Task: estimate the binary-encounter-Bethe (BEB) theory on Hartree-Fock orbitals with an ωB97M-V threshold result for gaseous IrCp(CNMe) (name: (cyclopentadienyl)(methyl isocyanide)iridium) (remark: not checked against measurements; Hartree-Fock's electronic state may differ from DFT's; a ground state's spin is unsure).
Answer: total electron-impact ionization cross section at 8 eV 0.547 Å², total electron-impact ionization cross section at 10 eV 1.52 Å², total electron-impact ionization cross section at 12 eV 3.06 Å², total electron-impact ionization cross section at 15 eV 5.49 Å², total electron-impact ionization cross section at 20 eV 10.1 Å² and total electron-impact ionization cross section at 30 eV 17.1 Å²

Q: What does binary-encounter-Bethe (BEB) theory on Hartree-Fock orbitals with an ωB97M-V threshold give for gaseous ZrS2 (name: zirconium disulfide) (remark: not checked against measurements; Hartree-Fock's electronic state may differ from DFT's)?
A: The maximum total ionisation cross section by electron impact is 14.0 Å² and the electron impact energy at maximum σ_ion is 54 eV.

Q: What does r2SCAN+rVV10 give for a neutral P atom on C's site in H-covered diamond(001)-2×1 (lateral cell area of 1.01 nm²) (remark: a carrier lies partly on the slab's underside; its electronic state is in doubt)?
A: The mean length of the P atom's bonds to the host (in the third atomic layer (between the dimer rows)) is 1.73 Å, the mean length of the P atom's bonds to the host (in the third atomic layer (under a dimer row)) is 1.70 Å, the mean length of the P atom's bonds to the host (in the fourth atomic layer (between the dimer rows)) is 1.72 Å, the mean length of the P atom's bonds to the host (in the fourth atomic layer (under a dimer row)) is 1.67 Å, the mean distance from phosphorus in the sixth atomic layer to its bonded host neighbours is 1.69 Å and the mean length of the P atom's bonds to the host (in the ninth atomic layer) is 1.69 Å.

Q: What does r2SCAN on HSE06 geometries give for interstitial C next to interstitial O in 4H-SiC in P63mc (4H polytype, charge -1, spin 1/2, about Cs symmetry, nucleus: O with 1 C at 1.42 Å and 3 Si at 1.93 to 1.94 Å, part of the defect, 2.22 Å from the atom with the most spin) (remark: in a test radical the isotropic part was over 25% off the all-electron value)?
A: The ¹⁷O Fermi contact term is 2.27 MHz and the A_dip(¹⁷O) (A∥ = A_iso + 2A_dip) is -1.05 MHz.

Task: estimate the r²SCAN result for Fe on Sc's site at the antiphase boundary on (111) in Al3Sc in Pm-3m (with a shift of 1/2[1-10]).
Answer: magnetic moment of the iron atom on the lattice site closest to the fault 2.67 μB and μ(Fe) far from the fault 2.70 μB

Task: estimate the ωB97M-V//ωB97X-D3(BJ) result for the gas-phase ion-pair formation e⁻ + ZnHI → ZnI⁺ + H⁻ + e⁻ (remark: not checked against measurements).
Answer: E_th (thermochemical, 0 K) 10.80 eV

Task: estimate the harmonic transition-state theory on rev-vdW-DF2 result for AlHBr* dissociation to AlBr* + H* at the (110) surface of tungsten (remark: this method missed its lab check on barriers).
Answer: decadic logarithm of the forward rate coefficient in s⁻¹ at 200 °C 10.8, decadic logarithm of the forward rate coefficient in s⁻¹ at 300 °C 11.2, decadic logarithm of the forward rate coefficient in s⁻¹ at 400 °C 11.5 and log10 k_b (s⁻¹ per site, unit coverages) at 300 °C 9.8

Task: estimate the RPBE//rev-vdW-DF2 result for the bond-breaking step that turns adsorbed AlH2F into adsorbed AlHF plus hydrogen adatom on Al/Ir-terminated IrAl(110) (remark: this method puts whole depositions too far uphill; a bond is so stretched that an adsorbate may be little more than its pieces).
Answer: reaction energy relative to isolated adsorbed species, without coadsorbate interactions -0.25 eV

Q: What does DD-r2SCAN give for Mo at an interstitial site in diamond cubic Si (lowest-energy structure taken separately for each charge)?
A: The Ω_rel at q = 0 is 3.0 Å³, the strain derivative of the formation energy in charge state 0 under tensile biaxial strain in the (001) plane is -24 meV/% and the formation energy change per unit tensile strain under [110] uniaxial stress, defect charge 0 is -11 meV/%.

Q: What does r2SCAN+rVV10 give for C at an interstitial site in alpha-As2Te3 in C2/m?
A: The Bader charge of the C atom in charge state +4 is -1.01 e, the Bader charge of the C atom in charge state +2 is -1.05 e, the Bader charge of the C atom in charge state +1 is -1.08 e and the Bader charge of the C atom in charge state 0 is -1.04 e.

Q: What does r2SCAN-D4/SMD//B3LYP-D4 give for the aqueous cleavage of the Si-H bond of Si(GeH3)(SiH3)(OH)-H (a cluster model of SiGe) by HF (3 further explicit waters, etchant at 1 mol/L, associative path) (remark: this method missed its lab check; the change with temperature is unreliable)?
A: The log10(k_Eyring/s⁻¹) per bond at 80 °C with 1 mol/L etchant is 3.5.

Q: What does PBEsol + dilute-defect thermodynamics give for a Si antisite on the Rh site in Rh2Si in Pnma (4c Rh position, closest atom Si at 2.47 Å) (remark: not checked against measurements)?
A: The low-T effective defect formation energy, E_f^eff, for the on-stoichiometry crystal is 2.59 eV.